Computed values

| compound | space group | case | method | mean nearest-neighbour distance [Å] | geometric slab thickness excluding atomic radii [Å] | closest atom–atom distance [Å] |
|---|---|---|---|---|---|---|
| Pb3STe2(10-10) surface | P-3m1 | 3.9-Å-thick slab | GGA-PBE | 2.920 | 2.163 | 2.853 |
| SnGe2SeTe2(0 1 0) surface | Cm | 8.3-Å-thick slab | GGA-PBEsol | 2.715 | 6.643 | 2.562 |